Calculated properties

orthorhombic Ti₄FeCo₅Ga₂ in Amm2, no. 38 by LDA (remark: doubtful: it includes the strain energy of another functional's geometry) => energy of mixing ΔE_mix (reference states: Ti₂Fe₃Ga and Ti₂Co₃Ga, both in space group P63/mmc) 12.63 meV/atom